Compound, Space group, Method, Remark, Result
RbIF₆, R3̄m, TM, -, directionally averaged hole effective mass (harmonic mean) 2.808 m_0
Ac₂SeSBr₂, P4̄m2, HLE17, doubtful, directionally averaged hole effective mass (harmonic mean) 1.040 m_0
Nb₂O₂IBr₃, P1, r2SCAN+D3(BJ), doubtful, directionally averaged hole effective mass (harmonic mean) 5.563 m_0
K₅NaO₂Po, P4/mmm, PBEsol, doubtful, directionally averaged hole effective mass (harmonic mean) 2.429 m_0
InAl₂P₂As, Cm, r²SCAN, -, directionally averaged hole effective mass (harmonic mean) 0.305 m_0; G_Hill 43.53 GPa; E_VRH 110.2 GPa; Poisson's ratio (Voigt–Reuss–Hill average) 0.266; empirical-model Hv 6.573 GPa
LaSc₃InN₅, Imm2, r²SCAN, -, directionally averaged hole effective mass (harmonic mean) 0.558 m_0
CsScSe2, R3m, SCAN, -, directionally averaged hole effective mass (harmonic mean) 0.483 m_0
FrTl₂NbSe₄, I4̄2m, r2SCAN+D3(BJ)-ATM, -, directionally averaged hole effective mass (harmonic mean) 0.613 m_0; highest phonon frequency at q = 0 for the cell used in the calculation 315.5 cm⁻¹
Ra₂MgSeO₆, Fm3̄m, MGGAC, doubtful, directionally averaged hole effective mass (harmonic mean) 2.135 m_0
Hf2Rh2AsP, P-4m2, LDA, -, directionally averaged hole effective mass (harmonic mean) 0.276 m_0
YInSSe, R3m, r²SCAN, -, directionally averaged hole effective mass (harmonic mean) 0.287 m_0
Ga4AlAsP4, R3m, r²SCAN, -, directionally averaged hole effective mass (harmonic mean) 0.246 m_0
SrMg₂H₆, P3̄1m, HISS, doubtful, directionally averaged hole effective mass (harmonic mean) 0.897 m_0
Co2P2SeS, P21, optPBE-vdW, doubtful, directionally averaged hole effective mass (harmonic mean) 0.476 m_0
Cs2TlInCl4, P2/m, r²SCAN, doubtful, directionally averaged hole effective mass (harmonic mean) 1.663 m_0
BaCu₂GeS₃Se, P1, rVV10, -, directionally averaged hole effective mass (harmonic mean) 0.858 m_0